Calculated properties

the gas-phase reaction PtCl2 → PtCl + Cl by r2SCAN-D4//PBE0-D3(BJ) (remark: not checked against measurements; spin-orbit coupling is treated only roughly; the program warned about an electronic state) -> Δ_rH(298 K) 380.1 kJ/mol
ruthenium aluminide in Pm-3m, cubic, surface step running in the [010] direction on the (100) facet with aluminum termination, non-reconstructed, one atomic layer in height by LDA on rescaled PBEsol geometries (remark: the same calculation in r2SCAN+rVV10 missed its lab check; not resolved from 1) -> edge energy per length divided by that of the step parallel to [011] 1.02
HfCl4 adsorbed on Si(100)-(2×1), with one H on each dimer atom, coverage 0.85 per nm², intact by RPA+rSE@PBEsol//r2SCAN+rVV10 (remark: not checked against measurements) -> E_slab+ads − E_slab − E_ads,free -0.54 eV
GeH4 adsorbate on non-crystalline SiO2 with an areal density of 4.1 OH groups per nm², molecular adsorption, coverage 0.69 nm⁻² by rev-vdW-DF2//r2SCAN+rVV10 (remark: the same calculation in r2SCAN+rVV10 missed its lab check; one small patch, and a learned potential made the glass; the surface is metastable, as it has a lower form) -> E_slab+ads − E_slab − E_ads,free -0.30 eV